Computed values

| Crystal | Case | Method | Remark | Reaction free energy at 25 °C [kJ/mol] |
|---|---|---|---|---|
| the aqueous reaction H2SO4 + Si(OH)(NHSiH3)3 → SiH3(NH2) + Si(OH)(NHSiH3)2(OS(O)2(OH)) | undissociated molecules at 1 mol/L in pure water, no explicit solvent | LC-ωPBE-D3(BJ)/SMD//B3LYP-D4 | checked against only a few measurements | -54.6 |